First-principles data

Compound	Space group	Theory	Remark	Energy of mixing from ZnO and ZnS in the P63mc structure [meV/atom]
Zn2SO	P3m1, No. 156	MACE-MPA-0 (machine-learned potential)	doubtful: the cell and its end members may not have kept one structure	137.3